KAgZnSiO4 (space group Pc) by HSE06 → magnetic moment 0.00 μB per atom
Al3 Ga2 Pd3 Pt1 (space group No. 160) by r2SCAN → magnetic moment 0.00 μB per atom
P3 Y1 Zn3 (space group No. 194) by r2SCAN → magnetic moment 0.00 μB per atom
RbCa23Zr3TaO32 (space group Fmm2) by r2SCAN0 → magnetic moment 0.00 μB per atom